Q: What does DFT-PBEsol give for 4H hexagonal LaYO3 (stress-free) (remark: not checked against measurements; the 4H hexagonal cell is probably only metastable; the 4H hexagonal cell is partly reconstructed; the 4H hexagonal cell's phonons weren't tested)?
A: The energy relative to perovskite is 397.1 meV per formula unit.

Task: estimate the HSE06 on r2SCAN+rVV10 geometries result for PbSnO3 with the defect pyrochlore structure (fully optimized at 0 GPa) (remark: not checked against measurements; the defect-pyrochlore cell's phonons weren't tested).
Answer: energy relative to perovskite 115.3 meV per formula unit

Task: estimate the DFT-PBEsol result for 4H-type BaSnO3 (fully optimized at 0 GPa) (remark: not checked against measurements; the 4H hexagonal cell's phonons weren't tested).
Answer: energy relative to perovskite 341.8 meV per formula unit

Q: What does DFT (LDA) give for 4H hexagonal GdAlO3 (stress-free) (remark: not checked against measurements; the 4H hexagonal cell's phonons weren't tested)?
A: The energy relative to perovskite is 615.1 meV per formula unit.

Task: estimate the DFT-PBEsol result for CdZrO3 with the defect pyrochlore structure (fully optimized at 0 GPa) (remark: not checked against measurements; the defect-pyrochlore cell is probably only metastable; the defect-pyrochlore cell's phonons weren't tested).
Answer: energy relative to perovskite 1762.8 meV per formula unit

Q: What does DFT (LDA) give for 4H hexagonal CdHfO3 (stress-free) (remark: not checked against measurements; the 4H hexagonal cell's phonons weren't tested)?
A: The energy relative to perovskite is 358.1 meV per formula unit.

Task: estimate the DFT-PBEsol result for CaZrO3 with the defect pyrochlore structure (fully optimized at 0 GPa) (remark: not checked against measurements; the defect-pyrochlore cell is probably only metastable; the defect-pyrochlore cell's phonons weren't tested).
Answer: energy relative to perovskite 1705.3 meV per formula unit

Q: What does DFT-PBEsol give for 4H hexagonal BaTiO3 (stress-free) (remark: not checked against measurements; the 4H hexagonal cell's phonons weren't tested)?
A: The energy relative to perovskite is 191.4 meV per formula unit.